First-principles data

formula; space group; system; theory; IP [eV]; observed
Sn3Se2Te; P-3m1, #164; (11-20) slab, 4.4 Å thick film; PBE; 4.79; -
lithium iodide (LiI); Fm-3m, #225; (110) slab, 10.6 Å thick film; PBE; 5.79; LiI (Fm-3m): ionisation energy 7.3 eV (photoemission threshold)